Calculated properties

compound, symmetry, system, method, remark, radial distance R of the 3 nearest N atoms from Ba [angstrom], Ba–N stretching force constant for the 3 nearest N neighbors [eV/Å²], Ba–N distance (4th nearest N atom) [angstrom], k_stretch(Ba–N) for the 4th nearest N [eV/Å²]
wurtzite GaN, P63mc, "Ba on Ga's site, charge -1", HSE06, "from a small supercell, whose images affect the defect strongly", 2.39, 8.2, 2.45, 6.7
wurtzite aluminium nitride, -, "Ba_Al, defect charge of -1", PBEsol, "from a small supercell, whose images affect the defect strongly", 2.36, 8.7, 2.47, 6.3